Calculated properties

Q: What does PBEsol give for diffusion of the Ru vacancy along the Σ7 (321)[-111] symmetric tilt grain boundary in CsCl-type RuAl (remark: not checked against measurements)?
A: The migration barrier along [$\bar{1}$11] is 2.29 eV, the migration barrier along [1$\bar{4}$5] is 2.29 eV, the migration barrier along the easiest direction, referenced to bulk is 0.10 eV and the migration barrier in the easiest direction minus the bulk's, plus the segregation energy is -0.95 eV.

Task: estimate the HSE06 result for P$_{i}$ migration in hexagonal lanthanum oxide (P$\bar{3}$m1) (path: the lowest for long-range travel within one plane, charge -1) (remark: not checked against measurements).
Answer: activation energy for migration 1.19 eV, pressure derivative of the migration barrier, dE_m/dP 0.4 Å³, biaxial strain sensitivity of the activation energy for migration, (001) plane, tension positive 122 meV/%, smallest signed change in migration barrier per unit tensile strain over all orientations, uniaxial stress along [100] -36 meV/% and max. dE_m/dε over orientations (uniaxial stress ∥ [100], tensile ε > 0) 134 meV/%

Task: estimate the r2SCAN result for vacancy-mediated migration of Al in RuTi (Pm$\bar{3}$m) (on the Ru sublattice, in a pair with one Ru vacancy) (remark: not checked against measurements; a structure wasn't relaxed in its final electronic state; an upper bound; activation energies built on it missed their lab check).
Answer: 3D migration barrier 4.38 eV and highest saddle-point energy for solute jumps, relative to the most stable solute–vacancy pair 2.59 eV

Q: What does r2SCAN give for C migration by the interstitial mechanism in beta-Si3N4 (P63/m) (path: the lowest for long-range travel along one line, charge -2) (remark: not checked against measurements)?
A: The activation energy for migration is 1.65 eV, the pressure derivative of the migration barrier, dE_m/dP is -1.8 Å³, the biaxial strain sensitivity of the activation energy for migration, (001) plane, tension positive is 57 meV/%, the smallest signed change in migration barrier per unit tensile strain over all orientations, uniaxial stress along [100] is -171 meV/% and the max. dE_m/dε over orientations (uniaxial stress ∥ [100], tensile ε > 0) is 154 meV/%.

Task: estimate the RPBE on r2SCAN geometries result for vacancy-mediated migration of Cu in tantalum hemicarbide (Ta$_2$C) (P$\bar{3}$m1) (on the Ta sublattice, in a pair with one Ta vacancy) (remark: not checked against measurements; activation energies built on it missed their lab check).
Answer: E$_m$ in the (001) plane 3.10 eV, upper bound on the migration barrier for three-dimensional diffusion 3.39 eV and highest saddle-point energy for solute jumps, relative to the most stable solute–vacancy pair 2.96 eV

Task: estimate the optB86b-vdW on r2SCAN geometries result for Ir migration by the vacancy mechanism in Rh (Fm-3m) (on Rh's site, paired with a vacancy of Rh) (remark: not checked against measurements).
Answer: 3D migration barrier 2.27 eV, highest saddle-point energy for solute jumps, relative to the most stable solute–vacancy pair 2.27 eV and vacancy–solute binding energy, positive for attraction 0.03 eV

Q: What does PBEsol give for diffusion of the Rh vacancy along the Σ5 (310)[001] symmetric tilt grain boundary in CsCl-type RhAl (remark: not checked against measurements)?
A: The migration barrier along [001] is 1.88 eV, the migration barrier along [1$\bar{3}$0] is 4.09 eV, the migration barrier along the easiest direction, referenced to bulk is -1.69 eV and the migration barrier in the easiest direction minus the bulk's, plus the segregation energy is -1.95 eV.

Task: estimate the r2SCAN result for Na migration by the interstitial mechanism in anatase TiO2 (I41/amd) (path: the lowest for long-range travel, charge +1) (remark: not checked against measurements).
Answer: activation energy for migration 0.52 eV, pressure derivative of the migration barrier, dE_m/dP 3.1 Å³, biaxial strain sensitivity of the activation energy for migration, (001) plane, tension positive 48 meV/%, smallest signed change in migration barrier per unit tensile strain over all orientations, uniaxial stress along [100] -79 meV/% and max. dE_m/dε over orientations (uniaxial stress ∥ [100], tensile ε > 0) 118 meV/%